Formula; System; Method; Remark; lg(k/s⁻¹) for the reaction starting from the adsorbed state, 250 °C
amorphous Al2O3 with 7.2 OH per nm²; "reaction W(CO)6 → W(CO)5* + CO at a full inhibitor layer of aniline (bound by aniline + OH* → C6H6N* + H2O; 4.5 per nm²), 1.11 nm² cell, gas at 10 Pa"; transition-state theory on optB88-vdW//r2SCAN+rVV10; "not checked against measurements; from a constrained structure, not a true saddle; one patch of a glass that a learned potential made; the slab has a lower form; with estimated vibrations"; -58.1